At the HSE level, monoclinic F2H4Mg3 (#12) shows an energy of formation of -1.33 eV per atom.